DFT results

| Crystal | Symmetry | Case | Method | Average coefficient of linear thermal expansion between 300 K and 1600 K from MD simulations using a universal machine-learning potential [ppm/°C] | Thermal expansion anisotropy (max − min over the cell axes) from 300 K to 1600 K in MD with a universal interatomic potential [ppm/°C] |
|---|---|---|---|---|---|
| OsV3Hf2 | P6_3/mmc | temperature: 1600 | PET-MAD | 8.1 | 15.5 |